crystal, system, theory, mean net Bader charge of Ga [e], mean net Bader charge of Si [e], mean net Bader charge of Be [e], mean net Bader charge of N [e]
GaN in the NaCl (B1) structure containing 12.5% beryllium and 12.5% silicon on the metal sites, "fully relaxed, single Ga36Be6Si6N48 SQS", r²SCAN+rVV10, 1.76, 3.12, 1.73, -1.93